Calculated properties

[SevenNet-0 (machine-learned potential)] Al4 Cu1 Nb1 Ru4 (Amm2), neutral Al-site vacancy (VAl) (next to 2 Cu and 6 Ru), 40-atom cell, from the pure elements: defect formation energy = 3.09 eV
[r²SCAN] Ag1 Cu2 I4 (P-42m), neutral I self-interstitial (I_{i}), 28-atom cell, from the pure elements: defect formation energy = 0.98 eV
[MACE-MPA-0 (machine-learned potential)] ordered Cu3In0.5Ga0.5 (P-6m2), neutral In-on-Cu antisite defect (InCu) (site 1 of 2), 24-atom cell, from the pure elements: defect formation energy = 0.83 eV
[HSE06] Ta7NbC8 (P2/m), neutral Ta vacancy (site 3 of 5), 32-atom cell, from the pure elements (remark: doubtful: it includes the strain energy of another functional's geometry): defect formation energy = 4.81 eV
[SevenNet-0 (machine-learned potential)] Ag1 La2 Si1 (P2_1/m), neutral Si self-interstitial (Si_{i}), 32-atom cell, from the pure elements: defect formation energy = -0.19 eV
[r2SCAN+rVV10] Pb3Mn3P2TeO14 (P321), neutral Pb vacancy, 46-atom cell, from the pure elements (remark: not the ground state; doubtful: it includes the strain energy of another functional's geometry): defect formation energy = 2.86 eV
[r2SCAN+D3(BJ)-ATM] Ga2 Ge1 O8 Sc2 (C2/m), neutral Sc-on-Ga antisite defect (ScGa), 26-atom cell, from the pure elements: defect formation energy = -4.18 eV
[r²SCAN] C2 Nb4 Si1 Sn1 (P-6m2), neutral Si-on-C antisite defect (SiC), 32-atom cell, from the pure elements: defect formation energy = 2.54 eV
[LDA] Mg1 Pb1 Se2 (P-1), neutral Se-site vacancy (VSe) (next to 3 Mg and 3 Pb), 32-atom cell, from the pure elements (remark: doubtful: it includes the strain energy of another functional's geometry): defect formation energy = 2.65 eV
[N12] Ba1 Cu1 Ni1 O5 Y1 (P4mm), neutral Y-site vacancy (VY), 36-atom cell, from the pure elements (remark: doubtful: it includes the strain energy of another functional's geometry): defect formation energy = 10.64 eV
[r²SCAN] Ga2 La2 Ni1 Pd3 (P3m1), neutral Ni-on-Ga antisite defect (NiGa) (next to 3 Ni and 3 Pd), 32-atom cell, from the pure elements: defect formation energy = 1.17 eV
[MS-B86bl] Nb1 S8 Ta2 W1 (Pmm2), neutral Ta-site vacancy (VTa) (site 2 of 2), 24-atom cell, from the pure elements (remark: doubtful: it includes the strain energy of another functional's geometry): defect formation energy = 5.53 eV
[MS0] N5 V2 W3 (Cm), neutral interstitial O atom (O_{i}), 30-atom cell, from the pure elements (remark: doubtful: it includes the strain energy of another functional's geometry): defect formation energy = 4.91 eV
[PET-MAD-S 1.6 (machine-learned potential)] Au4Ga3Sn3 (P3m1), neutral Sn vacancy (site 3 of 3), 40-atom cell, from the pure elements: defect formation energy = 0.92 eV
[PBEsol] Ga7 Pd1 Y2 (P4mm), neutral Ga-site vacancy (VGa) (site 1 of 5), 30-atom cell, from the pure elements: defect formation energy = 0.92 eV
[r2SCAN+SOC] Mg3 Rh2 Sc3 (P-62m), neutral Mg-site vacancy (VMg), 24-atom cell, from the pure elements (remark: doubtful: it includes the strain energy of another functional's geometry): defect formation energy = 1.03 eV
[HSE06] C2 Si1 V4 (Cmcm), neutral C-site vacancy (v_{C}), 42-atom cell, from the pure elements (remark: doubtful: it includes the strain energy of another functional's geometry): defect formation energy = 1.93 eV
[HSE06] Ge1 Si9 Sn2 (P3m1), neutral Sn-site vacancy (VSn) (next to 3 Ge and 1 Si), 48-atom cell, from the pure elements (remark: doubtful: it includes the strain energy of another functional's geometry): defect formation energy = 2.05 eV
[BEEF-vdW] Mo1 P1 Rh1 (Pnma), neutral P-on-Rh antisite defect (PRh), 24-atom cell, from the pure elements (remark: doubtful: it includes the strain energy of another functional's geometry): defect formation energy = 3.34 eV
[r²SCAN] La6P5S (C2/m), neutral P vacancy (site 2 of 3), 36-atom cell, from the pure elements: defect formation energy = 3.99 eV
[MS-B86bl] Al2 La1 Pt1 Rh1 (P4/nmm), neutral La-site vacancy (VLa), 30-atom cell, from the pure elements (remark: doubtful: it includes the strain energy of another functional's geometry): defect formation energy = 4.35 eV
[r2SCAN+D3(BJ)] Sc1 Zn2 (P-62m), neutral Zn-site vacancy (VZn) (next to 3 Sc and 6 Zn), 27-atom cell, Sc-rich: defect formation energy = 0.74 eV
[r2SCAN+rVV10+SOC] Au1 Hf2 Ta1 (P4/mmm), neutral Ta-site vacancy (VTa), 32-atom cell, from the pure elements (remark: doubtful: it includes the strain energy of another functional's geometry): defect formation energy = 2.31 eV
[PET-MAD-S 1.6 (machine-learned potential)] Ga2 In3 P4 Sb1 (P1), neutral Ga-on-Sb antisite defect (GaSb), 40-atom cell, from the pure elements: defect formation energy = 1.41 eV